With HSE06, we obtain for a neutral Se vacancy in Cu3FeSe4 in P-43m (32-atom cell) a net spin magnetization integrated over the cell of 12.01 Bohr magnetons and a highest spin magnetic moment among all atomic sites of 3.504 Bohr magnetons.
With HSE06, we obtain for the (010) surface of Zn5SeTe4 in Cm (6.4 Å film) a theoretical energy gap of 2.4 eV.
With HSE06, we obtain for ruthenium replacing gallium ($\mathrm{Ru_{Ga}}$) (site 2 of 3) in ordered In$_{0.625}$Ga$_{0.375}$P$_{0.625}$Sb$_{0.375}$ in P1 (1 of 6 replaced) (remark: doubtful) a net spin magnetization integrated over the cell of 0.500 Bohr magnetons and a highest spin magnetic moment among all atomic sites of 0.361 Bohr magnetons.
Calculations on the (101) surface plane of NbSn$_2$ in I4/mcm (slab thickness = 8.6 Å) with SCAN+rVV10 yield an electronic DOS in a window of about ±0.2 eV centered on the Fermi energy of 0.535 states/eV per atom.
Calculations on AuNSr$_2$ in R-3m with PET-OMAD-S (machine-learned potential) yield a heat of formation of -0.6 eV per atom.
Calculations on a (11-20) thin film of IrKS$_2$ (ca. 11 Å thick, in the ordered crystal's own setting, outermost K sites occupied by Rb) with optPBE-vdW yield a valence band maximum below the vacuum level of 3.2 eV.
Calculations on IO$_2$PbSb in Cmcm with PBEsol yield a Voigt–Reuss–Hill shear modulus of 25.09 GPa, an E$_{Hill}$ of 64.08 GPa, a Poisson's ratio (Voigt–Reuss–Hill average) of 0.277, a longitudinal acoustic velocity (polycrystalline average) of 3.272 km s⁻¹, a polycrystalline shear wave velocity of 1.816 km s⁻¹ and a θ$_D$ from the mean sound velocity of 217.3 K.
With vdW-DF2, we obtain for 1T-S$_2$Ta an electronic DOS in a window of about ±0.4 eV centered on the Fermi energy of 0.576 states/eV per atom.
With r2SCAN+D3(BJ)-ATM, we obtain for vanadium replacing silver in wurtz-stannite Ag$_2$CdS$_4$Si (1 of 8 replaced) a net spin magnetization integrated over the cell of 3.926 Bohr magnetons and a highest spin magnetic moment among all atomic sites of 2.744 Bohr magnetons.
With r²SCAN, we obtain for a neutral C vacancy in SnSi6C in P1 (32-atom cell) a mean radial shift ⟨Δr⟩ of the defect's first neighbours (negative if inward) of -0.172 Å and a largest displacement of a host atom of 1.397 Å.
With r2SCAN+SOC, we obtain for beryllium replacing copper ($\mathrm{Be_{Cu}}$) in Ba$_2$CuO$_3$ in Immm (1 of 5 replaced) (remark: doubtful: a missing or small moment may come from starting with too little spin, or none) an electronic DOS in a window of about ±0.4 eV centered on the Fermi energy of 0.061 states/eV per atom.
Calculations on a neutral Zn vacancy (site 2 of 2) in a sheet of Zn2In2S5 (36-atom cell) with PBEsol (remark: doubtful: the moment doesn't fit the electron count, so bands are partly filled on this k-mesh) yield a theoretical widest band gap in the vicinity of the Fermi level of 0.301 eV and a theoretical energy gap between occupied and unoccupied states of 0.000 eV.